First-principles data

KMo2O2(PO4)(P2O7) (C2/c) was studied in HSE06, where its theoretical band gap equals 3.04 eV.